Compound	System	Functional	Remark	Energy of the solute at its most stable segregation site minus that on a substitutional site in bulk NiSi [eV]
B replacing Si at the (101) twin boundary in NiSi with the MnP structure	solute coverage of one atom per 1.01 nm²	PBEsol	not checked against measurements	-0.19